Formula  Case  Method  Remark  Density of atomic contacts across the interface between film-side Zr and electrode-side O [per nm²]  Closest Zr(film)···O(electrode) contact [Å]  ⟨d⟩ of Zr(film)–O(electrode) contacts [Å]  Density of atomic contacts across the interface between film-side Ti and electrode-side O [per nm²]  Closest Ti(film)···O(electrode) contact [Å]  ⟨d⟩ of Ti(film)–O(electrode) contacts [Å]
a shorted capacitor of tetragonal (P4mm) PbZr0.5Ti0.5O3 (001) between SrO-ended SrIrO3(001) electrodes  17 cation planes thick, ending in (Zr,Ti)O2, ordered alloy, cubic perovskite SrIrO3 strained to fit the film, abrupt single-domain model, at the interface that the polarization points away from  r2SCAN+rVV10  not checked against measurements  3.1  2.20  2.20  3.1  2.32  2.32